crystal	symmetry	theory	remark	result
NaAg$_{3}$ZrSe$_{4}$	P-43m, cubic	PET-OMAD-S (machine-learned potential)	-	shear modulus (Hill average) 8.26 GPa; Young's modulus (Hill average) 22.93 GPa; elastic constant C11 55.41 GPa; elastic constant C12 23.34 GPa; elastic constant C44 5.12 GPa; Poisson's ratio (Hill average) 0.388
Mg$_{3}$ZnO$_{4}$	P-43m, cubic	GGA-PBEsol	-	shear modulus (Hill average) 44.18 GPa; Young's modulus (Hill average) 118.8 GPa; highest zone-centre vibration of the computed cell 530.9 cm⁻¹; energy of mixing from ZnO and MgO in the F-43m structure -10.31 meV/atom; Poisson's ratio (Hill average) 0.344; longitudinal speed of sound in a polycrystal 7.260 km/s
Ba4Mg2BiAsSb2	Pm	PET-MAD-S 1.6 (machine-learned potential)	-	shear modulus (Hill average) 12.69 GPa; Young's modulus (Hill average) 32.67 GPa; Poisson's ratio (Hill average) 0.287; longitudinal speed of sound in a polycrystal 2.906 km/s; transverse speed of sound in a polycrystal 1.587 km/s; elastic Debye temperature 158.0 K
Hf$_{2}$TiAl	Fm-3m, cubic	HSE06 hybrid DFT	doubtful	shear modulus (Hill average) 51.81 GPa; Young's modulus (Hill average) 135.1 GPa; elastic constant C11 145.4 GPa; elastic constant C12 99.66 GPa; elastic constant C44 88.71 GPa; Poisson's ratio (Hill average) 0.304
Mg$_{2}$PtZn$_{3}$	R-3m, rhombohedral	PET-OMat-S (machine-learned potential)	-	shear modulus (Hill average) 52.14 GPa; Young's modulus (Hill average) 131.0 GPa; elastic constant C11 147.8 GPa; elastic constant C12 53.95 GPa; elastic constant C13 53.71 GPa; elastic constant C33 191.7 GPa
Bi2In2S3O3	P1	MACE-MPA-0 (machine-learned potential)	-	shear modulus (Hill average) 21.70 GPa; Young's modulus (Hill average) 58.76 GPa; highest zone-centre vibration of the computed cell 457.0 cm⁻¹; energy of mixing from BiInO3 and BiInS3 in the R-3 structure 72.09 meV/atom; Poisson's ratio (Hill average) 0.354; longitudinal speed of sound in a polycrystal 3.875 km/s
Ti$_{3}$In$_{2}$Al	P4/mmm, tetragonal	MACE-MPA-0 (machine-learned potential)	-	shear modulus (Hill average) 60.14 GPa; Young's modulus (Hill average) 151.5 GPa; elastic constant C11 185.9 GPa; elastic constant C12 45.08 GPa; elastic constant C13 82.54 GPa; elastic constant C33 152.0 GPa
NiPt$_{3}$Al$_{8}$	Pm-3m, cubic	MACE-MPA-0 (machine-learned potential)	-	shear modulus (Hill average) 40.71 GPa; Young's modulus (Hill average) 109.1 GPa; elastic constant C11 154.7 GPa; elastic constant C12 92.92 GPa; elastic constant C44 48.96 GPa; Poisson's ratio (Hill average) 0.340